First-principles data

We ran r²SCAN on GeN3Sc4 [P63/mmc] and found that its elongation of the equilibrium crystal shape is 1.63, its equilibrium crystal shape (ECS) flatness is 1, its Wulff area ratio A_{hkl}/A_total for the dominant form is 56 %, its mean surface energy of the equilibrium morphology is 1.70 J/m^2, its energy of formation of a 5 nm nanocrystal is -1.640 eV per atom and its sphericity Ψ of the equilibrium particle shape is 0.91. When InGeSiAs [Cc] is calculated with the study of doping limits (r²SCAN, against HSE06's band edges), the EF − EV at the p-type doping limit is 0.04 eV and the n-type doping limit (E_CBM − EF) is 0.09 eV. We ran r²SCAN on LaIr2O6 [P-31m] and found that its ρ_calc is 8.38 g/cm³, its energy above the convex hull of competing phases is 56 meV/atom and its cohesive energy (E_coh) is 5.57 eV per atom. When BaBi5Cu5O10Pb4Se5 [P4/n] is calculated with r²SCAN+rVV10, the ρ_calc is 8.71 g/cm³ and the cohesive energy (E_coh) is 4.02 eV per atom. We ran r²SCAN on Pd3Se8 [P21] and found that its formation energy is -0.26 eV per atom. We ran r²SCAN+rVV10 on AgSe32Te6W19 [R3] and found that its ρ_calc is 8.35 g/cm³, its energy above the convex hull of competing phases is 77 meV/atom, its cohesive energy (E_coh) is 5.00 eV per atom and its DOS(EF) is 0.12 per eV per atom. We ran r²SCAN on sodium bismuthate(V) [Pn-3] and found that its ρ_calc is 6.09 g/cm³, its energy above the convex hull of competing phases is 68 meV/atom and its cohesive energy (E_coh) is 3.58 eV per atom. Measurements on NaBiO3 (R-3) find a density of 6.5 g/cm³ (given as relative density). We ran r²SCANh on BInMg15P32Sn15 [P1] and found that its computed electronic band gap is 1.83 eV.